DFT results

a tunnelling model on HSE06 + SOC predicts that the Sb-for-Ge substitution in the amorphous layer of the Ti₀.₅₀(Si,Ge)0.50/Si₀.₅Ge₀.₅ junction (wide sample 9, site 5, local environment: 2 Ti, 2 Ge, 2 Si) has a log10 of the contact resistivity in Ω cm² of -8.59.
a tunnelling model on r²SCAN (VASP, unrelaxed) gives the As-doped a-Co₀.₅₀Si₀.₅₀/Si contact (sample 2, dopant on Si site 2 in plane 4, with 4 Si neighbors) a log10 of the contact resistivity in Ω cm² of -9.47.